DFT results

Formula	Symmetry	Theory	Result
Y2Ni3B6	Cmmm, no. 65	r²SCAN	interband ε2 (0.5 eV) 49; interband ε2 (0.75 eV) 35; interband ε2 (1 eV) 35; interband ε2 (1.25 eV) 35; interband ε2 (1.5 eV) 29; interband ε2 (2 eV) 17
Ta5Ga13	Cmmm	r²SCAN	interband ε2 (3 eV) 25; interband ε2 (5 eV) 18
LuRh3B2	P6/mmm, no. 191	r²SCAN	interband ε2 (0.5 eV) 61; interband ε2 (0.75 eV) 35; interband ε2 (1 eV) 29; interband ε2 (1.25 eV) 24; interband ε2 (1.5 eV) 22; interband ε2 (2 eV) 15
La5AsSe4	I4/mmm, no. 139	r2SCAN+rVV10	interband ε2 (0.5 eV) 13; interband ε2 (0.75 eV) 3.7; interband ε2 (1 eV) 2.1; interband ε2 (1.25 eV) 1.4; interband ε2 (1.5 eV) 1.5; interband ε2 (2 eV) 2.6
BaRh	Pnma, no. 62	r²SCAN	interband ε2 (0.5 eV) 50; interband ε2 (0.75 eV) 23; interband ε2 (1 eV) 11; interband ε2 (1.25 eV) 14; interband ε2 (1.5 eV) 19; interband ε2 (2 eV) 19
Ca2BiSb2	P4/mbm, no. 127	r2SCAN+rVV10	interband ε2 (0.5 eV) 36; interband ε2 (0.75 eV) 30; interband ε2 (1 eV) 33; interband ε2 (1.25 eV) 32; interband ε2 (1.5 eV) 21; interband ε2 (2 eV) 18
ScNiIr2	P4/mmm, no. 123	r²SCAN	interband ε2 (0.5 eV) 58; interband ε2 (0.75 eV) 65; interband ε2 (1 eV) 63; interband ε2 (1.25 eV) 48; interband ε2 (1.5 eV) 38; interband ε2 (2 eV) 21
SrMg2In9	P4/mmm, no. 123	r²SCAN	interband ε2 (0.5 eV) 170; interband ε2 (0.75 eV) 119; interband ε2 (1 eV) 85; interband ε2 (1.25 eV) 50; interband ε2 (1.5 eV) 31; interband ε2 (2 eV) 14
LiMg2Tl	Fm-3m, no. 225	r²SCAN	interband ε2 (3 eV) 12; interband ε2 (5 eV) 1.8
CuAu2	C2/m	r²SCAN	interband ε2 (3 eV) 6.9; interband ε2 (5 eV) 4.9
Li4RuPdGa2	P-4m2	r²SCAN	interband ε2 (3 eV) 8.2; interband ε2 (5 eV) 2.5
Hf2TaC2	C2/c, no. 15	r²SCAN	interband ε2 (0.5 eV) 46; interband ε2 (0.75 eV) 29; interband ε2 (1 eV) 23; interband ε2 (1.25 eV) 18; interband ε2 (1.5 eV) 16; interband ε2 (2 eV) 14
Fr2CuO2	I4/mmm, no. 139	r2SCAN+rVV10	interband ε2 (0.5 eV) 0.09; interband ε2 (0.75 eV) 0.00; interband ε2 (1 eV) 0.00; interband ε2 (1.25 eV) 0.00; interband ε2 (1.5 eV) 2.9; interband ε2 (2 eV) 1.0
LaCoC2	P4_1, no. 76	r²SCAN	interband ε2 (0.5 eV) 9.1; interband ε2 (0.75 eV) 13; interband ε2 (1 eV) 17; interband ε2 (1.25 eV) 15; interband ε2 (1.5 eV) 18; interband ε2 (2 eV) 20
CaPt3B	P-6m2	r²SCAN	interband ε2 (3 eV) 11; interband ε2 (5 eV) 6.0
La3Mg4Pt4	Immm	r²SCAN	interband ε2 (0.5 eV) 83; interband ε2 (0.75 eV) 60; interband ε2 (1 eV) 38; interband ε2 (1.25 eV) 31; interband ε2 (1.5 eV) 24; interband ε2 (2 eV) 14